Simulation summary

* AuInI4 (I-4, No. 82): MACE-MPA-0 (machine-learned potential) K_0 3 GPa
* InPbSb (P63mc, No. 186): GGA-PBEsol K_0 36 GPa
* LiGaSeS (I212121, No. 24): SevenNet-0 (machine-learned potential) K_0 35 GPa
* Rh2Cu3 (I4/mmm): PET-OMat-S (machine-learned potential) K_0 172 GPa